## GaAl3Sb4 in Cc, neutral Al vacancy (site 3 of 3), 32-atom cell
r2SCAN results
mean outward relaxation of the nearest neighbours around the defect: -0.202 Å
maximum host-atom displacement: 0.239 Å

## Ga5AlP5As in P3m1, neutral As-on-Ga antisite (site 3 of 5), cell size N_atoms = 48
r2SCAN results
mean outward relaxation of the nearest neighbours around the defect: 0.124 Å
maximum host-atom displacement: 0.153 Å

## Sc2GaAlN4 in C2/m, neutral Ga-site vacancy, cell size N_atoms = 32
r2SCAN results
mean outward relaxation of the nearest neighbours around the defect: 0.127 Å
maximum host-atom displacement: 0.137 Å

## Rh2Sb in Pnma, neutral Sb-on-Rh antisite (site 2 of 2), cell size N_atoms = 24
r2SCAN results
mean outward relaxation of the nearest neighbours around the defect: 0.009 Å
maximum host-atom displacement: 0.567 Å

## Mn3Ga4 in R-3m, neutral Ga-site vacancy (11-fold site), cell size N_atoms = 28
PBEsol results
mean outward relaxation of the nearest neighbours around the defect: -0.035 Å
maximum host-atom displacement: 0.096 Å

## Y6PSe3S2 in C2/m, neutral Se-on-S antisite, cell size N_atoms = 36
r2SCAN results
mean outward relaxation of the nearest neighbours around the defect: 0.085 Å
maximum host-atom displacement: 0.090 Å

## MgCu9Sn2 in C2/m, neutral Cu vacancy (site 3 of 3), 36-atom cell
r2SCAN results
mean outward relaxation of the nearest neighbours around the defect: -0.026 Å
maximum host-atom displacement: 0.205 Å

## RhPtNiAl3 in P4mm, neutral Al-on-Pt antisite, cell size N_atoms = 24
r2SCAN results
remark: doubtful: the result may have an error that comes from the set-up or the analysis
mean outward relaxation of the nearest neighbours around the defect: 0.016 Å

## FeBiO4 in I41md, neutral Bi vacancy, 36-atom cell
r2SCAN results
remark: doubtful: the cells may be in different spin or electronic states, so their differences needn't come from the stated change
mean outward relaxation of the nearest neighbours around the defect: 0.107 Å
maximum host-atom displacement: 0.392 Å

## La2Pd3AuP4 in P-4m2, neutral P-on-Pd antisite (4-fold site), cell size N_atoms = 40
r2SCAN results
mean outward relaxation of the nearest neighbours around the defect: 0.154 Å
maximum host-atom displacement: 0.194 Å

## Ti3W5 in C2/m, neutral Ti-on-W antisite (next to 4 Ti and 4 W), 24-atom cell
r2SCAN results
mean outward relaxation of the nearest neighbours around the defect: 0.036 Å
maximum host-atom displacement: 0.058 Å

## Y3Sc2InN6 in P2/m, neutral In-on-Sc antisite, cell size N_atoms = 24
HSE06 results
mean outward relaxation of the nearest neighbours around the defect: 0.068 Å
maximum host-atom displacement: 0.099 Å

## Ti2WMoS8 in Pmm2, neutral S-site vacancy (next to 2 Mo and 1 Ti), cell size N_atoms = 24
r2SCAN+D3(BJ) results
mean outward relaxation of the nearest neighbours around the defect: 0.163 Å
maximum host-atom displacement: 0.481 Å

## AlPSe3 in C2/m, neutral Se-site vacancy (next to 2 Al and 1 P), cell size N_atoms = 30
r2SCAN+D3(BJ) results
mean outward relaxation of the nearest neighbours around the defect: 0.128 Å
maximum host-atom displacement: 0.522 Å

## Hf5ZrC3N3 in Amm2, neutral C-site vacancy (next to 6 Hf), cell size N_atoms = 24
r2SCAN results
mean outward relaxation of the nearest neighbours around the defect: 0.068 Å
maximum host-atom displacement: 0.085 Å

## ordered Ge0.2Si0.8O2 in F222, neutral O-site vacancy (site 3 of 3), cell size N_atoms = 30
HSE06 results
mean outward relaxation of the nearest neighbours around the defect: -0.302 Å
maximum host-atom displacement: 0.302 Å

## EuAgP in P63/mmc, neutral P-site vacancy, cell size N_atoms = 24
PBEsol results
mean outward relaxation of the nearest neighbours around the defect: -0.152 Å
maximum host-atom displacement: 0.152 Å

## Pd8Zn2As in Immm, neutral Pd-site vacancy (next to 8 Pd and 4 Zn), cell size N_atoms = 33
r2SCAN results
mean outward relaxation of the nearest neighbours around the defect: -0.057 Å
maximum host-atom displacement: 0.236 Å

## Sc3ZrSn2 in P-4m2, neutral Zr-site vacancy, cell size N_atoms = 24
r2SCAN results
mean outward relaxation of the nearest neighbours around the defect: -0.063 Å
maximum host-atom displacement: 0.297 Å

## In4Ga4SSe7 in P1, neutral Ga-site vacancy (site 1 of 4), cell size N_atoms = 32
r2SCAN+D3(BJ) results
mean outward relaxation of the nearest neighbours around the defect: -0.426 Å
maximum host-atom displacement: 0.845 Å

## OsClBr3 in Cc, neutral Os-site vacancy, cell size N_atoms = 30
r2SCAN+rVV10 results
mean outward relaxation of the nearest neighbours around the defect: -0.046 Å
maximum host-atom displacement: 0.814 Å

## NiGaSn in F-43m, neutral Ni vacancy, 24-atom cell
r2SCAN results
mean outward relaxation of the nearest neighbours around the defect: -0.019 Å
maximum host-atom displacement: 0.117 Å

## Hf5TiC2N4 in P-3m1, neutral Hf-site vacancy (site 2 of 3), cell size N_atoms = 36
r2SCAN results
mean outward relaxation of the nearest neighbours around the defect: 0.119 Å
maximum host-atom displacement: 0.134 Å

## In3GaSe2S2 in P3m1, neutral In vacancy (site 5 of 6), 48-atom cell
r2SCAN+D3(BJ) results
mean outward relaxation of the nearest neighbours around the defect: -0.171 Å
maximum host-atom displacement: 0.580 Å